{"formula": "trigonal Y3PBi2", "sg": "P-3m1", "xc": "vdW-DF", "N(E) within ~0.2 eV of EF [states/eV per atom]": 0.195}
{"formula": "hexagonal UCoGa", "sg": "P-62m", "case": "(0001)-plane biaxial strain: +0.8%", "xc": "r²SCAN", "remark": "doubtful", "N(E) within ~0.2 eV of EF [states/eV per atom]": 0.677, "spin polarisation in the vicinity of the Fermi level [%]": 6.44, "highest spin moment of any atom [μ_B]": 1.819, "strain energy per atom [meV per atom]": 0.835, "mean biaxial stress (tension positive) [GPa]": 1.230}
{"formula": "monoclinic SrPb5Te6", "sg": "C2/m", "xc": "GGA-PBEsol", "cell volume per atom [A^3/atom]": 33.8}
{"formula": "tetragonal RuAl2B2", "sg": "P4/mbm", "xc": "GGA-PBEsol", "bulk modulus B [GPa]": 219}
{"formula": "rhombohedral In2CoNiSn2", "sg": "R3m", "xc": "MACE-MPA-0 (machine-learned potential)", "formation energy from the elements [eV per atom]": -0.11}
{"formula": "cubic Mn3IrN", "sg": "Pm-3m", "xc": "PBEsol+DMFT", "remark": "not the ground state", "maximum dynamically screened moment of a d shell in the paramagnetic state [μ_B]": 1.264, "max. d-shell μ_inst [μ_B]": 2.360, "effective mass enhancement": 2.506}
{"formula": "tetragonal MgCdZn2S4", "sg": "I-42m", "xc": "HSE", "formation energy from the elements [eV per atom]": -1.03}
{"formula": "monoclinic ordered Sn1.5Si1.5N4", "sg": "C2", "xc": "GGA-PBEsol", "remark": "doubtful: two programs disagree under PBEsol", "formation energy from the elements [eV per atom]": -0.44}
{"formula": "AgCo4Ni3", "sg": "P3m1", "case": "-0.75% biaxial strain in the (0001) plane", "xc": "BEEF-vdW", "cell volume per atom [A^3/atom]": 11.9}
{"formula": "monoclinic FeNb2S6", "sg": "Cm", "case": "Cm-type order, 56% pairs of dissimilar atoms", "xc": "GGA-PBEsol", "remark": "doubtful: it includes the strain energy of another functional's geometry", "energy relative to the Cm ordering with 67% unlike pairs [meV per atom]": 35.98}
{"formula": "Sn2HfS6", "case": "2D form, at the lattice parameters of Sn2PtS6", "xc": "HSE", "calculated smallest valence-to-conduction band gap at the same k-point [eV]": 2.481}
{"formula": "tetragonal VNi2Ge", "sg": "I4/mmm", "xc": "PET-OMat-S (machine-learned potential)", "bulk modulus B [GPa]": 187}
{"formula": "PbGe2Si5", "sg": "Pmm2", "xc": "HSE", "calculated smallest valence-to-conduction band gap at the same k-point [eV]": 0.740, "median ħω of optical transitions [eV]": 4.053}
{"formula": "orthorhombic TiAg6Al", "sg": "Pmm2", "xc": "vdW-DF-C09", "magnetic moment per atom [μB/atom]": 0.05}
{"formula": "Al3Ga2N5", "sg": "I-4m2", "xc": "r²SCAN", "average electron effective mass [mₑ]": 0.28}
{"formula": "Cs2GeTe2", "sg": "Ibam", "xc": "r²SCAN", "formation energy from the elements [eV per atom]": -0.80}
{"formula": "cubic WRu", "sg": "Pm-3m", "case": "at the lattice parameters of TiRu", "xc": "LDA", "magnetic moment per atom [μB/atom]": 0.00}
{"formula": "trigonal YMn2O6", "sg": "P-31m", "xc": "WC", "N(E) within ~0.2 eV of EF [states/eV per atom]": 0.547, "spin polarisation in the vicinity of the Fermi level [%]": 100, "highest spin moment of any atom [μ_B]": 2.262}
{"formula": "monoclinic As2SSe2", "sg": "C2/m", "case": "under 0.5 GPa pressure", "xc": "MN12-SX", "average electron effective mass [mₑ]": 0.19}
{"formula": "C6H9N3S2", "sg": "P21", "case": "at 0.5 GPa", "xc": "r2SCAN+D3(BJ)", "average electron effective mass [mₑ]": 2.30}
{"formula": "monoclinic PS", "sg": "C2/m", "xc": "rVV10", "calculated Eg [eV]": 0.65}
{"formula": "tetragonal Sc3Au4", "sg": "I4/mmm", "xc": "r²SCAN", "bulk modulus B [GPa]": 105}
{"formula": "monoclinic Sn3PbO8", "sg": "Pm", "case": "(001)-plane biaxial strain: -2%", "xc": "SCAN+rVV10", "calculated Eg [eV]": 0.86}
{"formula": "monoclinic ordered Mg0.5Hg0.5S", "sg": "Cm", "case": "(001)-plane biaxial strain: +2%", "xc": "r²SCAN", "calculated smallest valence-to-conduction band gap at the same k-point [eV]": 1.462}